When BaSrCu2S2F2 (P4mm) (+3.6% shear strain between [110] and [001]) is calculated with DD-r2SCANH, the calculated energy band gap is 3.49 eV.
We ran r2SCANh on ZrTiSe4Br4 (C2) and found that its calculated energy band gap is 1.73 eV.
When TiPt3S3Se5 (Pm) (lattice fixed to that of ZrPt3S3Se5) is calculated with r2SCAN+D3(BJ), the calculated energy band gap is 0.28 eV.
When SrMgZnGa2 (I-4m2) (-0.75% biaxial strain in the (110) plane) is calculated with DFT-PBEsol, the calculated energy band gap is 0.00 eV.
We ran AM05 on BaLaO (P4/nmm) and found that its calculated energy band gap is 0.00 eV.
We ran DFT-PBEsol on Ta2WGe2Si4 (C222) and found that its calculated energy band gap is 0.00 eV.
We ran DD-r2SCANH on ordered Sn0.2Si0.8C (Imm2) and found that its calculated energy band gap is 1.98 eV.
When Na2PtSe2 (Cmc21) is calculated with RS-DDH, the calculated energy band gap is 1.94 eV.
We ran DFT-HSE06 on In2AlP2As (P3m1) (biaxially strained by -1.5% in the (0001) plane) and found that its calculated energy band gap is 1.88 eV.
We ran optB88-vdW on Al2AsBi (I-42d) (on the lattice of Ga2AsBi) and found that its calculated energy band gap is 0.66 eV.
We ran rev-vdW-DF2 on Ba2MgIn3 (Cm) (at 2 GPa) and found that its calculated energy band gap is 0.00 eV.
We ran WC on Li4TeSeS4 (C2/m) and found that its calculated energy band gap is 0.98 eV.
When LiNbO3-type ZnGeO3 (+3.6% [1-100]/[11-20] shear strain) is calculated with N12, the calculated energy band gap is 2.04 eV.
When Ag2ZnSnS4 (I-42m) is calculated with DFT-r2SCAN, the calculated energy band gap is 0.67 eV.
When Y2PdAuAl4 (Amm2) is calculated with OFR2, the calculated energy band gap is 0.00 eV.
When Ag2SiS3 (Cc) (under uniaxial strain of -3% in the [010] direction) is calculated with MS0, the calculated energy band gap is 1.85 eV.